Calculated properties

compound  space group  system  method  remark  result  expt.
VSn  P213, No. 198  constrained to the VGe lattice  PBEsol  -  density of states within about 0.2 eV of the Fermi energy 0.530 states/eV per atom; Hill shear modulus 89.62 GPa; VRH-averaged elastic modulus E 246.3 GPa; elastic constant C11 464.5 GPa; elastic constant C12 257.4 GPa; elastic constant C44 81.36 GPa  -
NiPtCuAl3  Pmm2, No. 25  under 5 GPa pressure  AM05  -  density of states within about 0.2 eV of the Fermi energy 0.433 states/eV per atom  -
Ba2Pt3CuSn4  P-4m2, No. 115  uniaxially strained by +1.5% along [001]  AM05  -  density of states within about 0.2 eV of the Fermi energy 0.509 states/eV per atom  -
Ti4CN3  Cmmm, No. 65  -  LDA  -  density of states within about 0.2 eV of the Fermi energy 0.369 states/eV per atom  -
TaTiCoIn  P4mm, No. 99  constrained to the HfTiCoIn lattice  LDA  -  density of states within about 0.2 eV of the Fermi energy 1.115 states/eV per atom; Fermi velocity averaged over the Fermi surface 2.134 10⁵ m/s; spin polarization near E_F -10.44 %; maximum atom-resolved spin moment 0.527 Bohr magnetons  -
YbRu3B2  P6/mmm, No. 191  -  r2SCAN-L  -  density of states within about 0.2 eV of the Fermi energy 0.983 states/eV per atom  -
Ca2TiSnPN3  Pm, No. 6  (001) biaxial strain, ε = -1.2%  PBEsol  -  density of states within about 0.2 eV of the Fermi energy 0.075 states/eV per atom; energy difference ΔE with respect to the unstrained lattice 2.934 meV/atom; mean in-plane stress σ_∥ (positive = tensile) -2.507 GPa  -
L12 Pd3Pb  -  -  v2-sregTM  -  density of states within about 0.2 eV of the Fermi energy 0.357 states/eV per atom; Fermi velocity averaged over the Fermi surface 2.210 10⁵ m/s  -
MgCu2WN4  I-42m, No. 121  uniaxially strained by +3% along [100]  v2-sregTM  -  density of states within about 0.2 eV of the Fermi energy 0.690 states/eV per atom  -
Au2Mn  I4/mmm, No. 139  -  TPSS  -  density of states within about 0.2 eV of the Fermi energy 0.327 states/eV per atom; Fermi velocity averaged over the Fermi surface 8.070 10⁵ m/s; spin polarization near E_F -5.33 %; maximum atom-resolved spin moment 3.871 Bohr magnetons  ordered moment = 3 μB (CaC2 type, for Mn)
Sn4SSe2Te  P4/mmm, No. 123  constrained to the Ge4SSe2Te lattice  LDA  doubtful  density of states within about 0.2 eV of the Fermi energy 0.089 states/eV per atom  -
In2Li2SrP2  R-3m  -  PBEsol  -  density of states within about 0.2 eV of the Fermi energy 0.161 states/eV per atom  -